{"formula": "amorphous InGaZnO4 (a-InGaZnO4)", "case": "O atom (bonded to 1 In, 2 Ga and 1 Zn at 1.89 to 2.22 Å), quenched, defect-free, sample ID 8", "xc": "HSE06 on r2SCAN geometries", "remark": "such values missed their lab check; a learned potential made the glass", "nuclear quadrupole coupling constant C_Q of ¹⁷O [MHz]": 3.64}